With r2SCAN+rVV10, we obtain for a BaO (100)/KBr (110) junction a work of interfacial separation of 0.309 J m⁻², a shortest interatomic distance across the interface of 2.84 angstrom and an interfacial dipole energy of -0.562 eV. With r2SCAN with hybrid band edges, we obtain for the interface between Si0.6Sc0.4O1.8 and 4H-SiC (remark: a learned potential made the glass; this method failed a lab check: barrier for electrons) a CBO (Si0.6Sc0.4O1.8 relative to 4H-SiC) of 2.02 eV. With r2SCAN+rVV10, we obtain for a TiSi2 (001) [Fddd]/Au (110) junction, coincidence cell 4 a work of interfacial separation of 2.73 J m⁻², a shortest interatomic distance across the interface of 2.39 angstrom and a work function difference (TiSi2 minus Au) of -1.36 eV. Calculations on monoclinic Sn2Mg2Sb3N (#5) with r²SCAN yield a volume per atom of 28 Å3/atom. With r2SCAN+rVV10 with HSE06 band edges, we obtain for Ba2OTe (001) with a LaSe (100) overlayer (remark: this method failed a lab check: a barrier's change between two metals on one substrate) an electron barrier height of 0.00597 eV and a hole barrier height of 2.41 eV. With r2SCAN+rVV10 with HSE06 band edges, we obtain for the LiCl (100)/CaMoO4 (001) interface a VBO (LiCl relative to CaMoO4) of 0.634 eV and a CBO (LiCl relative to CaMoO4) of 3.71 eV. Calculations on I4/mmm Hf3Te2(001) on I4/mcm Cr5B3(001) with r2SCAN+rVV10 yield a work of interfacial separation of 2.86 J m⁻², a shortest interatomic distance across the interface of 2.64 angstrom and a work function difference (Hf3Te2 minus Cr5B3) of -0.221 eV. With r²SCAN, we obtain for monoclinic MgB2O4 (#15) a mass density of 3.33 g/cc, an E_compound − E_competing phases of 34 meV per atom and an energy of cohesion of 6.36 eV/atom. Calculations on cubic ZnS (110) with a Ni3P (110) overlayer with r2SCAN+rVV10 with HSE06 band edges (remark: this method failed a lab check: a barrier's change between two metals on one substrate) yield an electron barrier height of 1.76 eV and a hole barrier height of 1.65 eV. With r2SCAN+rVV10, we obtain for the Al3Sc (111)–Al2O3 (01−12) (corundum structure) interface an interfacial separation of 1.95 angstrom. With r2SCAN+rVV10, we obtain for a Tb2O2Te (101)/CaF2 (111) junction a work of interfacial separation of 0.639 J m⁻², a shortest interatomic distance across the interface of 2.31 angstrom and an interfacial dipole energy of -0.216 eV. Calculations on Fm-3m NdSb(100) on Pbam Ca2SnO4(101) with r2SCAN+rVV10 with HSE06 band edges (remark: this method failed a lab check: a barrier's change between two metals on one substrate; 4f levels left out) yield an electron barrier height of 0.820 eV and a hole barrier height of 3.65 eV.